DFT results

Compound, Functional, DOS within ~0.2 eV of EF [states/eV per atom]
WC-type tantalum monoarsenide, WC, 0.144